{"formula": "α-cristobalite SiO2(101) with 4.9 single silanols per nm²", "case": "band of the O-H stretch of OH bonded to Ru and Si (one mode per cell) at the reacting site after the step O-H* + RuCp2 → O-Ru(C5H5)* + CpH, 1.6 nm² cell", "xc": "rev-vdW-DF2", "remark": "such values missed their lab check in r2SCAN+rVV10; the product may have lower forms", "harmonic frequency ω [cm^-1]": 3664}
{"formula": "β-Si₃N₄(0001) functionalized with NH₂ at 6.0/nm² and NH at 6.0/nm²", "case": "band of the antisymmetric N-H stretch of hydrogen-bonded NH2 bonded to Si (one mode per cell) at the reacting site before the step N-MoF5* + N2H4 → N-MoF4(NHNH2)* + HF (earlier: MoF6 binds at N-H and loses F as HF; one surface proton had also moved), supercell cross-section 1.5 nm²", "xc": "r²SCAN+rVV10", "remark": "such values missed their lab check in r2SCAN+rVV10", "harmonic frequency ω [cm^-1]": 3575, "vibrational wavenumber in the harmonic approximation with hydrogen exchanged for deuterium [cm^-1]": 2634}
{"formula": "B4 zinc oxide", "case": "Sn at the Zn position complexed with a H interstitial, charge +1, Cs symmetry, local vibrational mode: the 4th highest of 4, mostly of atoms other than the defect's H, in a phonon gap", "xc": "DFT-r2SCAN", "remark": "its lab check passed, but had no case like this", "harmonic frequency ω [cm^-1]": 342, "harmonic frequency with the defect's H replaced by D [cm^-1]": 336, "harmonic frequency ω with an O atom 0.97 Å away from the defect's H labeled as ¹⁸O instead of ¹⁶O [cm^-1]": 329}
{"formula": "gaseous Zr(SH)⁻", "case": "singlet, rearranged, anion of: (sulfanyl)zirconium", "xc": "ωB97X-D3(BJ)", "harmonic wave number ν̃ of vibration 1 of 3 in order of increasing energy [cm^-1]": 375, "harmonic wave number ν̃ of vibration 2 of 3 in order of increasing energy [cm^-1]": 512, "harmonic wave number ν̃ of vibration 3 of 3 in order of increasing energy [cm^-1]": 1464}
{"formula": "monoclinic gallium(III) oxide", "case": "Al at the Ga position complexed with a H interstitial, charge +1, at a 6-fold site of Ga, Cs symmetry, local vibrational mode: the 2nd highest of 2, a bend or wag of H across its bond to O", "xc": "DFT-r2SCAN", "harmonic frequency ω [cm^-1]": 1027, "harmonic frequency ω with an O atom 0.97 Å away from the defect's H labeled as ¹⁸O instead of ¹⁶O [cm^-1]": 1024}
{"formula": "α-Al₂O₃(0001) (hydroxylated, bridging OH: 15.3 nm⁻²)", "case": "band of the Si-O stretch of O bonded to two Al and Si (mixed with the skeletal bend at Si bonded to three C and O; one mode per cell) at the reacting site after the step O-H* + SiMe3(NMe2) → O-SiMe3* + HNMe2, supercell cross-section 1.4 nm²", "xc": "rev-vdW-DF2", "remark": "such values missed their lab check in r2SCAN+rVV10; the product may have lower forms", "harmonic frequency ω [cm^-1]": 882}
{"formula": "cubic indium(III) oxide", "case": "C at the O position complexed with C at the O position, charge +4, C1 symmetry, local vibrational mode: the 3rd highest of 6 found about its light atoms", "xc": "PBEsol at r²SCAN's lattice", "remark": "its lab check passed, but had no case like this; further local modes may be missing", "harmonic frequency ω [cm^-1]": 974}
{"formula": "diamond cubic silicon", "sg": "No. 227", "case": "substitutional C complexed with substitutional N, charge -1, C3v symmetry, local vibrational mode: the highest of 2, 2-fold degenerate", "xc": "DFT-r2SCAN", "harmonic frequency ω [cm^-1]": 785, "harmonic vibrational frequency (64-site supercell, single k-point) [cm^-1]": 784, "harmonic LVM frequency (defect carbon as ¹³C instead of ¹²C) [cm^-1]": 761}
{"formula": "hexagonal gallium nitride", "case": "F at the N position complexed with a H interstitial, charge +1, C1 symmetry, local vibrational mode: the 2nd highest of 4", "xc": "RPBE at r²SCAN's lattice", "harmonic vibrational frequency (72-site supercell, single k-point) [cm^-1]": 982}
{"formula": "hydroxyl-terminated monoclinic HfO₂(1̄11) with 2.3 terminal and 2.3 bridged OH per nm²", "case": "band of the symmetric C-H stretch of CH3 bonded to Si (the higher in wavenumber of 2 such; one mode per cell) at the reacting site after the step O-H* + SiMe2(NMe2)2 → O-SiMe2(NMe2)* + HNMe2, supercell cross-section 1.3 nm²", "xc": "DFT-PBEsol", "remark": "such values missed their lab check in r2SCAN+rVV10; the product may have lower forms", "harmonic frequency ω [cm^-1]": 2949}
{"formula": "ordered Hf₀.₅Zr₀.₅O₂", "sg": "No. 7", "case": "H interstitial, polar orthorhombic phase, Hf and Zr in alternate (001) planes, charge -1, C1 symmetry, local vibrational mode: the 3rd highest of 3", "xc": "RPBE at r²SCAN's lattice", "harmonic vibrational frequency (96-site supercell, single k-point) [cm^-1]": 1058}
{"formula": "NH₂/NH₃-terminated AlN(0001) (3:1 ratio, all surface Al atoms capped)", "case": "band of the wag of NH2 bonded to Al (mixed with the rock of NH2 bonded to Al; the 2nd highest in wavenumber of 3 such; 2 modes per cell), supercell cross-section 1.0 nm²", "xc": "DFT-PBEsol", "remark": "the slab has an unscreened polarization field", "harmonic freq. (intensity-weighted avg.) [cm^-1]": 696}
{"formula": "clean Si0.25Ge0.75(001)-2×1", "case": "band of the Si-Ge stretch of GeH3 bonded to Si (mixed with the motion of the slab's own bonds; one mode per cell) at the reacting site after the step GeH4(g) → GeH3* + H* (at the two atoms of one dimer (bare Si and bare Si)), 2.5 nm² cell", "xc": "rev-vdW-DF2", "remark": "the product may have lower forms", "harmonic frequency ω [cm^-1]": 402}
{"formula": "4H-silicon carbide", "sg": "No. 186", "case": "C interstitial complexed with an O interstitial, 4H polytype, charge +2, Cs symmetry, local vibrational mode: the 2nd highest of 6 found about its light atoms", "xc": "PBEsol at r²SCAN's lattice", "remark": "further local modes may be missing", "harmonic frequency ω [cm^-1]": 1088}
{"formula": "zinc-blende InP", "sg": "F-43m", "case": "C on P's site next to interstitial H, charge 0, C3v symmetry, local vibrational mode: the 2nd highest of 4, a bend or wag of H across its bond to C, 2-fold degenerate", "xc": "RPBE at r²SCAN's lattice", "harmonic vibrational frequency (64-site supercell, single k-point) [cm^-1]": 685}
{"formula": "otherwise H-passivated (110) surface of Ge", "case": "band of the bend of GeH bonded to three Ge (6 modes per cell) at the reacting site after the step H2S(g) → SH* + H* (at two bonded surface atoms (bare Ge and bare Ge)), supercell cross-section 1.4 nm²", "xc": "DFT-PBEsol", "remark": "the product may have lower forms", "harmonic freq. (intensity-weighted avg.) [cm^-1]": 532}